Relaxed structures from a DFT study of a C vacancy near the interface of nitrided SiO2 on the polar faces of 4H-SiC

They can include metastable forms and reference structures, such as a clean host or a free molecule. Learned potentials proposed many of the starting structures, and made any amorphous part.

A periodic cell (C82H3N13O62Si122), relaxed in r2SCAN:
282
Lattice="11.0972 0 0 -0.4268 11.089 0 -0.4669 -0.38 26.8402" pbc="T T T"
Si 5.21 7.774 0.323
C 3.322 7.27 0.427
C 8.016 0.65 0.571
C 0.216 7.899 0.631
C 2.066 2.048 0.704
C 10.153 2.88 0.845
C 1.24 5.036 0.848
N 5.446 9.512 0.813
N 5.046 1.339 0.933
N 8.393 8.749 0.909
N 2.493 10.225 0.903
N 10.578 10.93 0.899
N 7.127 3.589 0.999
N 4.237 4.256 0.963
C 6.309 6.539 1.004
N 9.249 5.8 1.071
Si 2.066 8.506 1.214
Si 1.618 0.298 1.328
Si 9.758 1.086 1.327
Si 3.01 5.517 1.314
Si 10.068 9.24 1.277
Si 7.122 9.948 1.254
Si 4.193 10.693 1.32
Si 6.716 1.884 1.357
Si 3.808 2.569 1.351
Si 0.799 3.309 1.422
Si 5.883 4.832 1.399
Si 7.986 7.03 1.414
Si 8.797 4.107 1.455
Si -0.149 6.219 1.454
C 1.63 0.345 3.23
C 9.72 1.083 3.231
C 2.964 5.588 3.232
C 2.085 8.442 3.164
C 10.18 9.194 3.204
C 7.137 9.967 3.198
C 4.207 10.668 3.232
C 6.753 1.824 3.255
C 3.767 2.557 3.255
C 0.8 3.313 3.292
C 8.875 4.051 3.324
C 5.902 4.799 3.317
C -0.074 6.26 3.313
C 8.018 7.027 3.323
Si 0.785 9.704 3.845
Si 6.319 0.11 3.886
Si 3.333 0.831 3.88
Si 0.348 1.572 3.879
Si 8.45 2.317 3.902
Si 5.471 3.062 3.91
Si 2.517 3.813 3.888
Si 10.592 4.533 3.923
Si 7.6 5.293 3.939
Si 4.646 6.015 3.942
Si 1.642 6.758 3.881
Si 9.735 7.506 3.92
Si 6.76 8.252 3.924
Si 3.754 8.978 3.905
Si 8.882 10.435 3.853
C 6.317 0.108 5.789
C 3.335 0.843 5.779
C 0.346 1.577 5.774
C 8.455 2.318 5.796
C 5.475 3.061 5.801
C 2.496 3.816 5.781
C 10.593 4.542 5.805
C 7.6 5.293 5.821
C 4.622 6.037 5.81
C 1.634 6.764 5.783
C 9.736 7.508 5.806
C 6.735 8.253 5.806
C 3.751 8.976 5.79
C 0.776 9.703 5.755
C 8.877 10.444 5.76
Si 1.626 0.339 6.392
Si 9.734 1.079 6.396
Si 6.749 1.832 6.426
Si 3.77 2.575 6.409
Si 0.781 3.309 6.401
Si 8.878 4.053 6.414
Si 5.901 4.789 6.434
Si 2.91 5.538 6.418
Si -0.082 6.275 6.412
Si 8.029 7.013 6.434
Si 5.034 7.756 6.445
Si 2.041 8.48 6.424
Si 10.164 9.227 6.412
Si 7.17 9.978 6.421
Si 4.185 10.71 6.421
C 1.624 0.338 8.277
C 9.73 1.078 8.277
C 6.745 1.838 8.315
C 3.768 2.579 8.29
C 0.778 3.311 8.286
C 8.868 4.063 8.287
C 5.885 4.798 8.32
C 2.915 5.539 8.297
C -0.091 6.284 8.291
C 8.021 7.021 8.324
C 5.028 7.754 8.326
C 2.043 8.486 8.323
C 10.161 9.237 8.309
C 7.165 9.972 8.312
C 4.177 10.703 8.316
Si 8.026 0.608 8.944
Si 5.034 1.345 8.946
Si 2.071 2.054 8.89
Si 10.134 2.813 8.871
Si 7.171 3.569 8.944
Si 1.2 5.069 8.896
Si 9.308 5.78 8.94
Si 8.452 8.75 8.948
Si -0.504 10.96 8.939
Si 4.179 4.303 8.953
Si 6.311 6.522 8.956
Si 3.321 7.255 8.966
Si 0.329 7.997 8.958
Si 5.458 9.475 8.959
Si 2.466 10.212 8.959
C 10.121 2.816 10.722
C -0.074 -0.116 10.846
C 8.023 0.615 10.841
C 5.025 1.347 10.842
C 2.077 2.048 10.754
C 7.172 3.579 10.838
C 1.197 5.086 10.757
C 9.306 5.782 10.841
C 6.307 6.527 10.849
C 8.448 8.762 10.841
C 4.178 4.309 10.862
C 3.31 7.252 10.872
C 0.312 7.999 10.868
C 5.447 9.467 10.858
C 2.457 10.209 10.873
Si 0.765 3.314 11.164
Si 9.744 1.125 11.448
Si 8.9 4.046 11.447
Si 8.022 7.03 11.446
Si 1.623 0.376 11.513
Si 6.732 1.855 11.453
Si 3.736 2.581 11.472
Si 5.896 4.803 11.486
Si 2.874 5.521 11.499
Si -0.088 6.257 11.499
Si 5.017 7.735 11.505
Si 2.015 8.477 11.501
Si 10.151 9.264 11.487
Si 7.153 9.982 11.469
Si 4.171 10.708 11.477
C 0.763 3.313 12.888
C 9.755 1.157 13.347
C 6.712 1.87 13.322
C 8.025 7.043 13.308
C 3.717 2.596 13.382
C 8.93 4.038 13.367
C 5.929 4.818 13.398
C 2.849 5.49 13.435
C 4.994 7.711 13.426
C 1.993 8.472 13.386
C 10.138 9.3 13.396
C 7.138 9.995 13.357
C 4.164 10.697 13.37
C 1.622 0.402 13.506
C -0.1 6.238 13.454
Si 0.387 1.825 13.915
Si 8.435 2.347 13.937
Si 2.242 3.722 13.903
Si -0.346 4.369 13.915
Si 7.686 5.317 13.933
Si 6.282 0.148 13.965
Si 3.363 0.875 14.026
Si 5.45 3.117 14.001
Si 9.702 7.569 13.965
Si 6.726 8.248 13.984
Si 3.707 8.969 13.95
Si 8.83 10.543 13.964
Si 4.575 5.952 14.057
Si 1.592 6.72 14.101
Si 0.742 9.731 14.086
C 0.764 3.288 15.21
O 7.957 5.444 15.549
H 6.736 8.238 15.465
O 8.417 2.19 15.576
O 3.501 8.928 15.574
O 8.575 10.74 15.6
N 6.325 0.408 15.708
O 3.667 0.964 15.652
O 4.56 5.678 15.695
N 9.516 7.77 15.673
N 5.4 3.105 15.762
N 0.748 9.422 15.835
N 1.646 6.788 15.883
Si 7.945 0.759 16.215
Si 5.085 1.468 16.315
H 0.75 3.264 16.3
Si 2.145 8.432 16.321
Si 8.988 6.32 16.44
Si 5.023 4.502 16.736
O 10.359 5.442 16.703
Si -0.621 8.773 16.707
Si 0.609 6.252 17.191
O 6.119 5.208 17.708
O 0.037 7.687 17.733
O 7.916 0.904 17.791
O 3.927 3.942 17.832
O 8.223 6.788 17.754
O 9.726 9.667 17.83
O 4.942 1.539 17.933
O 2.593 8.431 17.851
Si 6.861 6.389 18.518
O 1.12 5.649 18.628
O 0.302 0.625 18.733
O 5.965 7.733 18.676
Si 4.006 2.604 18.761
O 2.525 1.985 18.907
Si 10.007 10.485 19.192
Si 7.626 0.44 19.306
Si 2.471 8.854 19.394
O 2.081 10.426 19.413
O 6.033 10.39 19.36
Si 1.718 0.751 19.52
O 9.022 -0.183 19.788
Si 5.547 8.874 19.754
O 7.386 5.839 19.931
Si 0.622 6.391 20.029
O 3.958 8.79 20.015
O 10.071 6.311 20.103
O 1.437 7.819 20.117
O 7.428 1.799 20.159
O 4.587 2.833 20.243
O -0.376 9.843 20.538
Si 8.75 5.608 20.772
O 8.909 3.984 20.919
O 1.349 0.955 21.097
O 6.264 8.478 21.145
Si 7.902 2.788 21.37
O 1.035 5.596 21.385
Si 5.1 2.709 21.773
Si 0.185 10.755 21.785
O 6.524 3.478 21.9
O 7.537 10.543 22.121
O 5.444 1.179 22.203
O 8.469 6.285 22.202
O 8.623 1.918 22.54
Si 6.599 9.288 22.488
O 10.494 0.105 22.73
O 1.282 10.049 22.736
O 3.964 3.253 22.773
Si 8.945 0.392 22.991
Si 0.96 5.783 22.986
O 5.263 9.855 23.193
Si 5.276 0.285 23.541
Si 7.636 6.734 23.492
O 3.764 6.967 23.523
O 1.316 7.285 23.474
O 7.381 8.321 23.485
O 1.932 4.674 23.619
O 6.229 5.953 23.571
O -0.483 5.638 23.679
O 3.719 0.336 23.879
Si 3.209 3.825 24.082
Si 2.041 10.453 24.11
Si 4.892 6.214 24.412
O 8.626 -0.01 24.548
Si 2.556 7.553 24.458
O 6.141 0.816 24.82
O 2.594 9.117 24.813
O 4.288 4.763 24.863
O 8.447 6.476 24.85
O 2.606 2.667 25.05
O 1.511 0.201 25.099
Si 9.927 5.931 25.119
O -0.055 2.211 25.217
O 8.25 2.295 25.399
Si 7.605 0.793 25.537
O 5.072 7.35 25.558
Si 1.437 1.718 25.667
O 9.784 4.42 25.659
Si 9.698 2.843 25.882
O 2.396 6.716 25.87
O -0.392 7.051 26.059
H 0.776 4.665 26.595

A periodic cell (C82H3N13O62Si122, charge -2), relaxed in r2SCAN:
282
Lattice="11.0972 0 0 -0.4268 11.089 0 -0.4669 -0.38 26.8402" pbc="T T T"
Si 5.203 7.763 0.363
C 3.321 7.265 0.455
C 8.015 0.623 0.586
C 0.212 7.884 0.644
C 2.072 2.035 0.708
C 1.251 5.022 0.846
N 5.437 9.501 0.809
N 5.046 1.324 0.935
C 10.162 2.857 0.851
N 8.394 8.727 0.909
N 2.483 10.213 0.899
N 10.577 10.913 0.9
N 7.137 3.566 0.996
N 4.247 4.247 0.96
N 9.265 5.766 1.046
C 6.319 6.533 1.029
Si 2.041 8.499 1.246
Si 1.617 0.283 1.345
Si 9.759 1.062 1.343
Si 3.022 5.513 1.349
Si 10.059 9.224 1.301
Si 7.11 9.907 1.297
Si 6.714 1.865 1.377
Si 3.82 2.565 1.365
Si 0.809 3.3 1.433
Si 5.891 4.816 1.444
Si 8.011 7.006 1.445
Si 4.184 10.672 1.353
Si 8.802 4.083 1.464
Si -0.138 6.197 1.466
C 1.619 0.347 3.237
C 9.71 1.054 3.24
C 3.024 5.621 3.231
C 1.953 8.471 3.16
C 10.146 9.197 3.218
C 7.096 9.881 3.217
C 4.172 10.634 3.243
C 6.746 1.787 3.267
C 3.769 2.554 3.259
C 0.816 3.309 3.297
C 8.89 4.016 3.328
C 5.91 4.802 3.323
C -0.041 6.234 3.318
C 8.139 6.974 3.324
Si 0.742 9.706 3.839
Si 6.292 0.046 3.881
Si 3.338 0.816 3.874
Si 0.347 1.569 3.876
Si 8.444 2.29 3.897
Si 5.477 3.083 3.897
Si 2.556 3.857 3.871
Si 10.604 4.521 3.917
Si 7.613 5.276 3.921
Si 4.806 6.357 3.868
Si 1.67 6.757 3.856
Si 9.778 7.485 3.916
Si 6.726 8.023 3.921
Si 3.696 8.836 3.857
Si 8.83 10.392 3.853
C 6.311 0.098 5.795
C 3.332 0.854 5.781
C 0.347 1.583 5.777
C 8.454 2.315 5.798
C 5.478 3.07 5.798
C 2.508 3.833 5.776
C 10.6 4.542 5.806
C 7.613 5.295 5.816
C 4.643 6.085 5.79
C 1.642 6.775 5.776
C 9.752 7.506 5.813
C 6.759 8.25 5.839
C 3.736 8.993 5.811
C 0.767 9.711 5.76
C 8.875 10.444 5.768
Si 1.628 0.343 6.38
Si 9.734 1.078 6.384
Si 6.742 1.828 6.407
Si 3.774 2.585 6.389
Si 0.795 3.318 6.385
Si 8.88 4.055 6.399
Si 5.895 4.82 6.391
Si 2.944 5.567 6.377
Si -0.066 6.28 6.398
Si 8.037 7.021 6.428
Si 5.039 7.779 6.437
Si 2.049 8.495 6.413
Si 10.164 9.228 6.404
Si 7.172 9.964 6.413
Si 4.17 10.704 6.409
C 1.626 0.345 8.279
C 9.733 1.084 8.279
C 6.746 1.843 8.314
C 3.772 2.588 8.287
C 0.785 3.318 8.286
C 8.873 4.067 8.285
C 5.889 4.808 8.308
C 2.924 5.551 8.286
C -0.084 6.287 8.292
C 8.031 7.021 8.334
C 5.032 7.77 8.341
C 2.039 8.492 8.331
C 10.161 9.241 8.315
C 7.168 9.982 8.323
C 4.178 10.715 8.325
Si -0.075 -0.124 8.929
Si 8.027 0.614 8.934
Si 5.035 1.352 8.935
Si 2.077 2.061 8.878
Si 10.139 2.819 8.859
Si 7.17 3.578 8.924
Si 4.186 4.315 8.931
Si 1.214 5.078 8.879
Si 9.315 5.784 8.93
Si 6.313 6.532 8.942
Si 0.331 8.002 8.949
Si 8.452 8.755 8.94
Si 2.469 10.217 8.949
Si 3.327 7.265 8.954
Si 5.459 9.486 8.954
C 10.126 2.822 10.72
C -0.072 -0.11 10.848
C 8.026 0.624 10.844
C 5.028 1.356 10.844
C 2.081 2.055 10.753
C 7.174 3.586 10.834
C 1.204 5.092 10.754
C 9.311 5.787 10.843
C 8.45 8.768 10.846
C 4.181 4.317 10.858
C 6.31 6.533 10.85
C 3.312 7.259 10.875
C 0.313 8.004 10.872
C 5.449 9.477 10.865
C 2.458 10.216 10.877
Si 0.77 3.321 11.152
Si 9.746 1.132 11.438
Si 6.735 1.863 11.443
Si 8.902 4.051 11.434
Si 8.026 7.035 11.437
Si 1.626 0.382 11.501
Si 3.74 2.589 11.46
Si 5.899 4.81 11.474
Si 2.879 5.529 11.487
Si -0.083 6.262 11.487
Si 5.02 7.743 11.495
Si 2.018 8.483 11.494
Si 10.152 9.269 11.479
Si 7.156 9.99 11.462
Si 4.173 10.716 11.47
C 0.766 3.319 12.882
C 9.758 1.164 13.348
C 6.715 1.877 13.321
C 8.028 7.048 13.309
C 3.719 2.603 13.381
C 8.932 4.043 13.365
C 5.932 4.824 13.398
C 2.852 5.496 13.436
C 4.997 7.717 13.428
C 1.995 8.478 13.391
C 10.141 9.306 13.399
C 7.141 10.002 13.359
C 4.165 10.704 13.372
C 1.623 0.409 13.509
C -0.097 6.244 13.455
Si 0.389 1.831 13.908
Si 8.438 2.353 13.931
Si 2.244 3.729 13.896
Si -0.344 4.375 13.905
Si 7.689 5.322 13.925
Si 3.711 8.975 13.948
Si 6.284 0.154 13.957
Si 3.364 0.882 14.02
Si 5.452 3.122 13.993
Si 9.706 7.574 13.958
Si 6.729 8.254 13.979
Si 8.833 10.55 13.959
Si 4.578 5.958 14.051
Si 1.595 6.724 14.095
Si 0.744 9.739 14.08
C 0.765 3.296 15.206
O 7.961 5.447 15.548
H 6.743 8.243 15.461
O 8.417 2.197 15.576
O 3.505 8.932 15.577
O 8.578 10.746 15.601
N 6.326 0.412 15.707
O 3.666 0.97 15.653
O 4.561 5.683 15.696
N 9.523 7.772 15.673
N 5.401 3.108 15.762
N 0.751 9.43 15.838
N 1.645 6.792 15.888
Si 7.945 0.764 16.207
Si 5.086 1.472 16.308
H 0.749 3.273 16.295
Si 2.146 8.437 16.315
Si 8.99 6.325 16.435
Si 5.023 4.503 16.729
O 10.357 5.448 16.719
Si -0.616 8.777 16.704
Si 0.609 6.26 17.195
O 6.12 5.206 17.706
O 8.221 6.795 17.749
O 0.036 7.694 17.739
O 7.915 0.906 17.787
O 3.932 3.943 17.835
O 9.729 9.67 17.83
O 4.943 1.539 17.93
O 2.59 8.44 17.85
Si 6.864 6.387 18.513
O 1.117 5.657 18.636
O 0.307 0.627 18.729
O 5.963 7.728 18.678
Si 4.011 2.604 18.761
O 2.527 1.987 18.908
Si 10.01 10.488 19.19
Si 7.626 0.441 19.301
Si 2.47 8.857 19.394
O 2.085 10.432 19.42
O 6.037 10.386 19.355
Si 1.718 0.755 19.524
O 9.025 -0.176 19.782
Si 5.55 8.871 19.756
O 7.39 5.829 19.921
Si 0.619 6.394 20.04
O 3.959 8.791 20.012
O 10.066 6.308 20.11
O 1.435 7.825 20.118
O 7.424 1.799 20.154
O 4.589 2.825 20.243
O -0.375 9.851 20.536
Si 8.745 5.6 20.779
O 8.906 3.974 20.918
O 1.341 0.963 21.096
O 6.267 8.473 21.142
Si 7.896 2.78 21.375
O 1.031 5.607 21.395
Si 5.094 2.707 21.781
Si 0.182 10.76 21.793
O 6.519 3.481 21.893
O 7.55 10.524 22.113
O 5.456 1.182 22.207
O 8.446 6.272 22.202
O 8.611 1.903 22.537
Si 6.605 9.278 22.493
O 10.488 0.108 22.728
O 1.286 10.052 22.727
O 3.95 3.252 22.764
Si 8.936 0.38 23.007
Si 0.954 5.792 23.005
O 5.265 9.854 23.178
Si 5.283 0.283 23.549
Si 7.621 6.712 23.507
O 3.763 6.95 23.534
O 1.327 7.29 23.477
O 7.378 8.302 23.484
O 1.92 4.667 23.615
O 6.211 5.94 23.573
O -0.496 5.66 23.677
O 3.721 0.338 23.852
Si 3.194 3.813 24.089
Si 2.049 10.451 24.109
Si 4.882 6.199 24.438
O 8.608 -0.042 24.547
Si 2.563 7.547 24.479
O 6.147 0.802 24.821
O 2.623 9.119 24.79
O 4.28 4.741 24.86
O 8.432 6.441 24.854
O 2.593 2.643 25.029
O 1.514 0.19 25.088
Si 9.918 5.912 25.14
O -0.057 2.177 25.214
O 8.263 2.257 25.393
Si 7.605 0.764 25.573
O 9.792 4.383 25.618
O 5.063 7.325 25.579
Si 1.433 1.7 25.688
Si 9.704 2.814 25.898
O 2.385 6.724 25.881
O -0.413 7.042 26.059
H 0.791 4.65 26.593

A periodic cell (C82H3N13O62Si122, charge -1, net moment 1 μB), relaxed in r2SCAN:
282
Lattice="11.0972 0 0 -0.4268 11.089 0 -0.4669 -0.38 26.8402" pbc="T T T"
Si 5.207 7.774 0.345
C 3.323 7.275 0.44
C 8.018 0.638 0.578
C 0.216 7.896 0.638
C 2.073 2.047 0.706
C 10.165 2.87 0.85
N 5.435 9.515 0.81
N 5.049 1.344 0.927
C 1.256 5.037 0.856
N 8.392 8.738 0.909
N 2.488 10.228 0.899
N 10.579 10.924 0.899
N 7.142 3.579 0.995
N 4.248 4.259 0.962
C 6.313 6.538 1.021
N 9.263 5.785 1.062
Si 2.056 8.511 1.23
Si 1.616 0.297 1.337
Si 9.76 1.075 1.335
Si 3.029 5.529 1.336
Si 10.062 9.234 1.289
Si 7.112 9.927 1.278
Si 4.186 10.699 1.333
Si 6.72 1.877 1.365
Si 3.817 2.576 1.357
Si 0.811 3.311 1.429
Si 5.897 4.821 1.42
Si 8 7.017 1.434
Si 8.808 4.096 1.46
Si -0.137 6.214 1.464
C 1.62 0.355 3.233
C 9.711 1.063 3.235
C 3.032 5.64 3.238
C 2.023 8.475 3.165
C 10.157 9.195 3.209
C 7.093 9.901 3.207
C 4.174 10.708 3.233
C 6.757 1.799 3.259
C 3.768 2.574 3.256
C 0.819 3.322 3.296
C 8.897 4.029 3.326
C 5.931 4.761 3.32
C -0.049 6.255 3.319
C 8.067 6.995 3.326
Si 0.758 9.712 3.842
Si 6.302 0.079 3.879
Si 3.326 0.851 3.876
Si 0.346 1.575 3.878
Si 8.45 2.301 3.899
Si 5.482 3.055 3.905
Si 2.549 3.854 3.883
Si 10.608 4.532 3.921
Si 7.622 5.272 3.93
Si 4.793 6.131 3.917
Si 1.669 6.775 3.873
Si 9.747 7.495 3.917
Si 6.666 8.092 3.906
Si 3.719 8.995 3.88
Si 8.841 10.402 3.851
C 6.309 0.102 5.789
C 3.329 0.853 5.78
C 0.342 1.581 5.776
C 8.453 2.314 5.796
C 5.476 3.06 5.801
C 2.501 3.826 5.781
C 10.597 4.543 5.807
C 7.606 5.287 5.819
C 4.634 6.045 5.811
C 1.64 6.772 5.783
C 9.739 7.506 5.809
C 6.73 8.241 5.811
C 3.736 8.99 5.8
C 0.766 9.709 5.758
C 8.868 10.439 5.762
Si 1.622 0.343 6.386
Si 9.729 1.075 6.388
Si 6.745 1.825 6.418
Si 3.77 2.58 6.402
Si 0.786 3.314 6.393
Si 8.88 4.051 6.407
Si 5.899 4.795 6.422
Si 2.927 5.55 6.402
Si -0.076 6.279 6.404
Si 8.024 7.013 6.425
Si 5.028 7.762 6.439
Si 2.04 8.492 6.42
Si 10.158 9.226 6.407
Si 7.161 9.962 6.408
Si 4.173 10.71 6.416
C 1.621 0.341 8.278
C 9.728 1.078 8.277
C 6.744 1.837 8.315
C 3.768 2.583 8.291
C 0.778 3.313 8.286
C 8.869 4.063 8.287
C 5.887 4.798 8.319
C 2.915 5.544 8.295
C -0.091 6.285 8.291
C 8.021 7.019 8.325
C 5.023 7.76 8.332
C 2.037 8.489 8.328
C 10.156 9.238 8.311
C 7.161 9.972 8.312
C 4.174 10.709 8.321
Si 8.023 0.606 8.937
Si 5.032 1.348 8.941
Si 2.071 2.057 8.885
Si 10.134 2.813 8.865
Si 7.169 3.57 8.937
Si 4.18 4.307 8.945
Si 1.203 5.073 8.888
Si 9.308 5.781 8.933
Si 6.307 6.526 8.948
Si 8.447 8.75 8.941
Si -0.506 10.961 8.934
Si 3.319 7.259 8.962
Si 0.326 7.999 8.954
Si 5.454 9.478 8.954
Si 2.464 10.214 8.955
C 10.121 2.817 10.721
C -0.076 -0.115 10.847
C 8.021 0.616 10.841
C 5.024 1.35 10.844
C 2.076 2.05 10.754
C 7.171 3.58 10.837
C 1.197 5.087 10.756
C 9.305 5.783 10.841
C 6.305 6.529 10.849
C 8.446 8.763 10.842
C 4.177 4.311 10.862
C 3.308 7.254 10.874
C 0.309 8 10.87
C 5.445 9.47 10.86
C 2.454 10.211 10.875
Si 0.765 3.316 11.158
Si 9.742 1.127 11.442
Si 6.731 1.857 11.448
Si 8.898 4.047 11.441
Si 8.021 7.031 11.44
Si 1.621 0.378 11.507
Si 3.735 2.584 11.467
Si 5.895 4.805 11.48
Si 2.873 5.524 11.494
Si -0.089 6.259 11.493
Si 5.015 7.737 11.499
Si 2.013 8.479 11.498
Si 10.148 9.265 11.482
Si 7.151 9.984 11.464
Si 4.17 10.711 11.473
C 0.762 3.314 12.886
C 9.754 1.159 13.346
C 6.711 1.872 13.321
C 8.024 7.044 13.308
C 3.716 2.598 13.382
C 8.929 4.039 13.365
C 5.929 4.82 13.398
C 2.848 5.491 13.436
C 4.993 7.713 13.426
C 1.992 8.473 13.389
C 10.137 9.302 13.397
C 7.137 9.997 13.358
C 4.162 10.7 13.371
C 1.62 0.404 13.508
C -0.101 6.24 13.454
Si 0.386 1.827 13.911
Si 8.434 2.349 13.933
Si 2.24 3.724 13.9
Si -0.347 4.371 13.91
Si 7.685 5.318 13.929
Si 3.706 8.971 13.948
Si 6.281 0.149 13.961
Si 3.361 0.877 14.024
Si 5.449 3.118 13.997
Si 9.701 7.571 13.961
Si 6.725 8.25 13.981
Si 8.829 10.545 13.961
Si 4.575 5.954 14.054
Si 1.591 6.721 14.098
Si 0.74 9.734 14.083
C 0.762 3.291 15.208
O 7.958 5.444 15.548
H 6.737 8.239 15.463
O 8.415 2.192 15.575
O 3.501 8.929 15.575
O 8.574 10.741 15.6
N 6.323 0.409 15.707
O 3.665 0.966 15.653
O 4.559 5.68 15.695
N 9.518 7.77 15.673
N 5.399 3.106 15.762
N 0.747 9.425 15.836
N 1.644 6.789 15.885
Si 7.943 0.761 16.211
Si 5.084 1.469 16.312
H 0.746 3.267 16.298
Si 2.143 8.434 16.318
Si 8.988 6.321 16.438
Si 5.023 4.502 16.732
O 10.357 5.444 16.711
Si -0.62 8.774 16.705
Si 0.608 6.255 17.193
O 6.119 5.206 17.708
O 0.036 7.689 17.736
O 7.915 0.906 17.788
O 3.929 3.942 17.834
O 8.221 6.789 17.751
O 2.591 8.436 17.85
O 9.727 9.668 17.83
O 4.942 1.539 17.931
Si 6.862 6.387 18.516
O 1.119 5.653 18.632
O 0.306 0.625 18.731
O 5.964 7.729 18.678
Si 4.009 2.604 18.761
O 2.526 1.986 18.907
Si 10.009 10.486 19.191
Si 7.627 0.44 19.303
Si 2.471 8.856 19.394
O 2.085 10.429 19.417
O 6.036 10.387 19.356
Si 1.719 0.753 19.521
O 9.024 -0.18 19.784
Si 5.549 8.872 19.756
O 7.388 5.835 19.928
Si 0.62 6.394 20.034
O 3.959 8.791 20.014
O 10.069 6.31 20.105
O 1.436 7.823 20.117
O 7.427 1.798 20.157
O 4.589 2.829 20.243
O -0.375 9.848 20.538
Si 8.749 5.603 20.775
O 8.91 3.979 20.916
O 1.346 0.96 21.096
O 6.268 8.477 21.143
Si 7.901 2.784 21.371
O 1.032 5.604 21.391
Si 5.101 2.71 21.777
Si 0.186 10.759 21.789
O 6.525 3.481 21.895
O 7.548 10.534 22.117
O 5.455 1.182 22.205
O 8.462 6.276 22.203
O 8.619 1.912 22.538
Si 6.606 9.284 22.491
O 10.494 0.11 22.73
O 1.286 10.053 22.732
O 3.963 3.255 22.77
Si 8.943 0.388 22.999
Si 0.961 5.791 22.996
O 5.27 9.857 23.188
Si 5.285 0.286 23.545
Si 7.633 6.723 23.5
O 3.769 6.965 23.531
O 1.326 7.291 23.475
O 7.386 8.312 23.483
O 1.932 4.675 23.615
O 6.223 5.949 23.573
O -0.484 5.652 23.681
O 3.724 0.34 23.863
Si 3.207 3.823 24.086
Si 2.048 10.456 24.109
Si 4.891 6.211 24.427
O 8.62 -0.024 24.547
Si 2.562 7.555 24.468
O 6.148 0.812 24.82
O 2.61 9.123 24.803
O 4.287 4.757 24.863
O 8.443 6.458 24.853
O 2.604 2.66 25.041
O 1.518 0.201 25.093
Si 9.927 5.923 25.132
O -0.051 2.197 25.214
O 8.263 2.277 25.398
Si 7.609 0.78 25.556
O 9.796 4.404 25.644
O 5.075 7.341 25.572
Si 1.44 1.714 25.678
Si 9.707 2.83 25.891
O 2.394 6.726 25.875
O -0.399 7.05 26.061
H 0.801 4.668 26.603
